First-principles data

Formula, Space group, Functional, Remark, Formation energy [eV per atom]
Ca2S3O3, C2, BEEF-vdW, -, -1.49
Ba2ScHfO6, Fm-3m, SevenNet-l3i5 (machine-learned potential), -, -3.10
D019 Ti3Sn, P63/mmc, DFT-HSE06, -, -0.31
SnZn4Te2Se3, Cm, PBEsol+D3, doubtful: it includes the strain energy of another functional's geometry, -0.40
Ga3B2NAs4, R3m, optB86b-vdW, doubtful: it includes the strain energy of another functional's geometry, 0.01
LiInSSe, I2_12_12_1, SCAN+rVV10, doubtful: it includes the strain energy of another functional's geometry, -1.08
Sn4S6TeSe, P1, rVV10, -, -0.39
Cd2Pb2S3Se, Pmm2, DFT-PBEsol, -, -0.42